Calculated properties

Compound  Space group  System  Theory  Remark  Result
monoclinic Cs2PbBr4  C2/m, No. 12  (100) surface plane, 6.2 Å slab  HISS+SOC  doubtful: it includes the strain energy of another functional's geometry  surface energy 0.14 J/m²
orthorhombic VS  Pnma, No. 62  -  AM05  -  reflectivity at 589 nm 54.70 %; refractive index n (λ = 589 nm) 3.278; extinction coefficient at 589 nm 3.263; refractive index n (λ = 193 nm) 2.343; extinction coefficient at 193 nm 2.213